formula, symmetry, system, functional, remark, result
TiNi₂Ga, P4/mmm, -, DFT (PBEsol), -, "product of resistivity and electron mean free path, averaged over directions 10.80 10⁻¹⁶ Ω m²; in-plane ρλ product 10.88 10⁻¹⁶ Ω m²; ρ_0λ along c 10.64 10⁻¹⁶ Ω m²; Poisson's ratio (Voigt–Reuss–Hill average) 0.358; speed of sound (longitudinal, polycrystalline) 5.590 km s⁻¹; transverse sound velocity v_t of the polycrystalline aggregate 2.629 km s⁻¹"
BaCa₃Pd, Pm3̄m, -, DFT (PBEsol), -, "product of resistivity and electron mean free path, averaged over directions 22.93 10⁻¹⁶ Ω m²; Poisson's ratio (Voigt–Reuss–Hill average) 0.292; speed of sound (longitudinal, polycrystalline) 3.554 km s⁻¹; transverse sound velocity v_t of the polycrystalline aggregate 1.925 km s⁻¹; θ_D^el 191.5 K"
MoRu₂Co, P4/mmm, -, DFT (PBEsol), -, "product of resistivity and electron mean free path, averaged over directions 6.739 10⁻¹⁶ Ω m²; in-plane ρλ product 6.431 10⁻¹⁶ Ω m²; ρ_0λ along c 7.452 10⁻¹⁶ Ω m²; Poisson's ratio (Voigt–Reuss–Hill average) 0.272; speed of sound (longitudinal, polycrystalline) 6.856 km s⁻¹; transverse sound velocity v_t of the polycrystalline aggregate 3.835 km s⁻¹"
YHfZr₂, P4/mmm, -, DFT (PBEsol), -, "product of resistivity and electron mean free path, averaged over directions 7.299 10⁻¹⁶ Ω m²; in-plane ρλ product 7.070 10⁻¹⁶ Ω m²; ρ_0λ along c 7.805 10⁻¹⁶ Ω m²; Poisson's ratio (Voigt–Reuss–Hill average) 0.302; speed of sound (longitudinal, polycrystalline) 4.064 km s⁻¹; transverse sound velocity v_t of the polycrystalline aggregate 2.163 km s⁻¹"
Ag₂ZnIn, I4̄m2, -, DFT (PBEsol), -, "product of resistivity and electron mean free path, averaged over directions 10.57 10⁻¹⁶ Ω m²; in-plane ρλ product 10.06 10⁻¹⁶ Ω m²; ρ_0λ along c 11.79 10⁻¹⁶ Ω m²; Poisson's ratio (Voigt–Reuss–Hill average) 0.398; speed of sound (longitudinal, polycrystalline) 3.542 km s⁻¹; transverse sound velocity v_t of the polycrystalline aggregate 1.457 km s⁻¹"
MgAu2Sn, Fm-3m, -, DFT (PBEsol), -, "product of resistivity and electron mean free path, averaged over directions 11.70 10⁻¹⁶ Ω m²"
ZrTiGe, I4/mmm, -, DFT (PBEsol), -, "product of resistivity and electron mean free path, averaged over directions 11.76 10⁻¹⁶ Ω m²; in-plane ρλ product 10.95 10⁻¹⁶ Ω m²; ρ_0λ along c 13.79 10⁻¹⁶ Ω m²; energy per atom referenced to the P6̄2m structure 17.55 meV atom⁻¹; Poisson's ratio (Voigt–Reuss–Hill average) 0.288"
TiVGe, I4/mmm, -, DFT (PBEsol), -, "product of resistivity and electron mean free path, averaged over directions 13.66 10⁻¹⁶ Ω m²; in-plane ρλ product 12.84 10⁻¹⁶ Ω m²; ρ_0λ along c 15.67 10⁻¹⁶ Ω m²; energy per atom referenced to the P4/nmm structure 1.74 meV atom⁻¹; Poisson's ratio (Voigt–Reuss–Hill average) 0.325"
ZrHf₂Mo, P4/mmm, -, DFT (PBEsol), -, "product of resistivity and electron mean free path, averaged over directions 6.523 10⁻¹⁶ Ω m²; in-plane ρλ product 5.342 10⁻¹⁶ Ω m²; ρ_0λ along c 11.69 10⁻¹⁶ Ω m²; Poisson's ratio (Voigt–Reuss–Hill average) 0.360; speed of sound (longitudinal, polycrystalline) 3.896 km s⁻¹; transverse sound velocity v_t of the polycrystalline aggregate 1.822 km s⁻¹"
ZrRh₂Cu, P4/mmm, -, DFT (PBEsol), -, "product of resistivity and electron mean free path, averaged over directions 11.23 10⁻¹⁶ Ω m²; in-plane ρλ product 9.377 10⁻¹⁶ Ω m²; ρ_0λ along c 18.54 10⁻¹⁶ Ω m²; Poisson's ratio (Voigt–Reuss–Hill average) 0.308; speed of sound (longitudinal, polycrystalline) 5.641 km s⁻¹; transverse sound velocity v_t of the polycrystalline aggregate 2.972 km s⁻¹"
ZrCoSi₂, R3̄m, -, DFT (PBEsol), -, "product of resistivity and electron mean free path, averaged over directions 10.92 10⁻¹⁶ Ω m²; in-plane ρλ product 9.226 10⁻¹⁶ Ω m²; ρ_0λ along c 17.26 10⁻¹⁶ Ω m²; Poisson's ratio (Voigt–Reuss–Hill average) 0.262; speed of sound (longitudinal, polycrystalline) 7.141 km s⁻¹; transverse sound velocity v_t of the polycrystalline aggregate 4.054 km s⁻¹"
Ag₂ScSn, P4/mmm, -, DFT (PBEsol), -, "product of resistivity and electron mean free path, averaged over directions 11.94 10⁻¹⁶ Ω m²; in-plane ρλ product 13.29 10⁻¹⁶ Ω m²; ρ_0λ along c 9.929 10⁻¹⁶ Ω m²; Poisson's ratio (Voigt–Reuss–Hill average) 0.330; speed of sound (longitudinal, polycrystalline) 4.154 km s⁻¹; transverse sound velocity v_t of the polycrystalline aggregate 2.094 km s⁻¹"
Pt₂RhCu₃, P4/mmm, -, r2SCAN meta-GGA, -, "product of resistivity and electron mean free path, averaged over directions 7.035 10⁻¹⁶ Ω m²; in-plane ρλ product 5.967 10⁻¹⁶ Ω m²; ρ_0λ along c 10.96 10⁻¹⁶ Ω m²"
ScZn₂, P6/mmm, -, DFT (PBEsol), -, "product of resistivity and electron mean free path, averaged over directions 9.093 10⁻¹⁶ Ω m²; in-plane ρλ product 11.55 10⁻¹⁶ Ω m²; ρ_0λ along c 6.378 10⁻¹⁶ Ω m²; Poisson's ratio (Voigt–Reuss–Hill average) 0.231; speed of sound (longitudinal, polycrystalline) 5.289 km s⁻¹; transverse sound velocity v_t of the polycrystalline aggregate 3.130 km s⁻¹"
SrLaAgAl, F4̄3m, keeping the SrLaAgSn lattice, DFT (PBEsol), doubtful, "product of resistivity and electron mean free path, averaged over directions 16.26 10⁻¹⁶ Ω m²"
ZrIn₂Ga, P4/mmm, -, DFT (PBEsol), -, "product of resistivity and electron mean free path, averaged over directions 13.60 10⁻¹⁶ Ω m²; in-plane ρλ product 13.44 10⁻¹⁶ Ω m²; ρ_0λ along c 13.94 10⁻¹⁶ Ω m²; Poisson's ratio (Voigt–Reuss–Hill average) 0.294; speed of sound (longitudinal, polycrystalline) 4.313 km s⁻¹; transverse sound velocity v_t of the polycrystalline aggregate 2.330 km s⁻¹"